Computed values

formula, symmetry, system, theory, remark, result
Ta₄AlC₃, "P6₃/mmc, no. 194", -, PBEsol+SOC, -, "near-Fermi-level density of states (DOS, window half-width ≈ 0.4 eV) 0.299 states/eV per atom"
B₄P₂AsSb, "P4̄m2, no. 115", "substitutional sulfur impurity at the arsenic site, 1 out of 8", PBEsol+D3(BJ), doubtful: it includes the strain energy of another functional's geometry, substitution energy E_sub 0.62 eV
ordered Ga₀.₇₅Al₀.₂₅As₀.₇₅Sb₀.₂₅, "R3m, no. 160", -, SevenNet-0 (machine-learned potential), -, volume per atom 25.1 Å³ per atom
Ba2AgAuAs2, P-6m2, "neutral Ag vacancy, 24-atom cell", DFT (LDA), -, "near-Fermi-level density of states (DOS, window half-width ≈ 0.4 eV) 0.231 states/eV per atom"